DFT results

Compound & Space group & Theory & Result \\
\hline
HfNbSb & Pnma & DFT-r2SCAN & elastic constant (C44) 74.8 GPa; elastic constant (C55) 53.6 GPa; elastic constant (C66) 109 GPa \\
NiNTe & P21/c & r²SCAN+rVV10 & states at the Fermi level per eV per atom of its element (Ni 3d) 0.73; states at the Fermi level per eV per atom of its element (N 2p) 0.016; states at the Fermi level per eV per atom of its element (Te 5s) 0.004; states at the Fermi level per eV per atom of its element (Te 5p) 0.55 \\